Calculated properties

Calculations on Sn substituting for Al at the Σ5 (310)[001] symmetric tilt grain boundary in CsCl-type IrAl (one solute atom per 0.85 nm²) with PBEsol (remark: not checked against measurements) yield a segregation energy from a substitutional site in bulk IrAl (negative if bound) (most stable site) of -1.88 eV.